Q: What does r2SCAN, against HSE06's band edges give for As on Se's site in Be4Se3S (I-42m)?
A: The distance of the deepest charge transition level from the closer band edge is 1.23 eV, the acceptor transition level relative to the valence band maximum is 1.23 eV, the classical carrier capture barrier ΔE_b is 1.79 eV and the acceptor PL peak energy is 1.80 eV.

Task: estimate the RPBE result for Ge6Tc7Zr4(110) (Im-3m, No. 229).
Answer: RPBE E_ads(N2, molecular) -1.05 eV